DFT results

MgSiAsP in I2₁2₁2₁, #24, (1 0 2) facet by DFT (r2SCAN) → surface energy per unit area 0.82 J/m²
intermetallic HfW in Pm-3m, #221, (1 1 1) facet by DFT (r2SCAN) → surface energy per unit area 2.38 J/m²
Sc2BiSe in P-6m2, (20-21) surface by r2SCAN+rVV10 → surface energy per unit area 1.01 J/m²
intermetallic BaCdBi₂ in I4/mmm, #139, (1 1 6) facet by r2SCAN+rVV10 → surface energy per unit area 0.64 J/m²
Zr5O2N in C2/c, (310) surface by DFT (r2SCAN) → surface energy per unit area 1.90 J/m²
BiSb in R3m, (01-12) surface by r2SCAN+rVV10 → surface energy per unit area 0.44 J/m²
ordered RbIn₀.₅Al₀.₅F₃ in Fm-3m, #225, (1 0 0) facet by DFT (r2SCAN) (remark: perhaps lowered by a distortion) → surface energy per unit area 0.20 J/m²
Lu2ZnS4 in Pnma, (310) surface by DFT (r2SCAN) → surface energy per unit area 0.78 J/m²
intermetallic Pd₄Au₃ in Immm, #71, (1 1 0) facet by DFT (r2SCAN) → surface energy per unit area 1.30 J/m²
Heusler Pd₂MnGe, (3 3 1) facet by DFT (r2SCAN) → surface energy per unit area 1.19 J/m²
Li2Pt in P6/mmm, (30-31) surface by DFT (r2SCAN) → surface energy per unit area 0.93 J/m²
Sb₂OSe₂ in C2/m, #12, (1 0 0) facet by r2SCAN+rVV10 → surface energy per unit area 0.22 J/m²
magnesium manganese silicate (MgMnSiO₄) in Imma, #74, (1 0 1) facet by DFT (r2SCAN) (remark: perhaps lowered by a distortion) → surface energy per unit area 0.41 J/m²
KAsO3 in P-1, (102) surface by DFT (r2SCAN) → surface energy per unit area 0.25 J/m²
Sr2CrTaO6 in Fm-3m, (211) surface by r2SCAN+U → surface energy per unit area 1.75 J/m²
rubidium cadmium arsenide RbCd₄As₃ in R-3m, #166, (0001) facet by r2SCAN+rVV10 → surface energy per unit area 0.50 J/m²
samarium niobium boride SmNbB₄ in P6/mmm, #191, (10-13) facet by DFT (r2SCAN) → surface energy per unit area 2.49 J/m²
strontium palladium arsenide SrPd₂As₂ in I4/mmm, #139, (1 0 4) facet by DFT (r2SCAN) → surface energy per unit area 0.70 J/m²
cattierite (cobalt disulfide), (1 0 0) facet by DFT (r2SCAN) → surface energy per unit area 0.52 J/m²
Zr2RhCu in Fm-3m, (100) surface by r2SCAN+rVV10 → surface energy per unit area 2.23 J/m²
aluminum hafnium nitride AlHf₄N₃ in P6₃/mmc, #194, (10-10) facet by DFT (PBEsol) → surface energy per unit area 1.99 J/m²
calcium bismuth oxide CaBiO₃ in P2₁/c, #14, (1 1 -2) facet by r2SCAN+rVV10 → surface energy per unit area 1.00 J/m²
cesium lanthanum selenide CsLaSe₂ in R-3m, #166, (10-17) facet by DFT (r2SCAN) → surface energy per unit area 0.35 J/m²
Fe8Co2Ga in C2/m, (110) surface by DFT (r2SCAN) → surface energy per unit area 2.49 J/m²
tantalum vanadium oxide Ta₃VO₈ in Cm, #8, (0 0 1) facet by DFT (r2SCAN) → surface energy per unit area 0.95 J/m²
copper mercury gallium sulfide CuHg₂GaS₄ in I-42m, #121, (1 0 1) facet by DFT (r2SCAN) → surface energy per unit area 0.33 J/m²
intermetallic Ca₂Cu₇Al₃ in P2/m, #10, (0 0 1) facet by DFT (r2SCAN) → surface energy per unit area 1.23 J/m²
HgBeSe2 in I-42d, (103) surface by DFT (r2SCAN) → surface energy per unit area 0.44 J/m²
Ba2HoNbO6 in Fm-3m, (311) surface by DFT (r2SCAN) → surface energy per unit area 1.33 J/m²
Sr₂SbCl in I4₁/amd, #141, (1 0 1) facet by DFT (r2SCAN) → surface energy per unit area 0.41 J/m²
intermetallic Na₅Pd₂Tl₅ in C2/m, #12, (2 0 -1) facet, different surface termination by DFT (r2SCAN) → surface energy per unit area 0.37 J/m²
ordered AgInTe₁.₅S₀.₅ in C2, #5, (1 1 0) facet by r2SCAN+rVV10 → surface energy per unit area 0.40 J/m²